{"formula": "Y6ScInN8", "sg": "No. 10", "case": "+1% isotropic strain within the (001) plane", "xc": "PET-OMat-S (machine-learned potential)", "energy relative to the unstrained cell [meV/atom]": 3.087, "mean in-plane stress, positive in tension [GPa]": 3.448}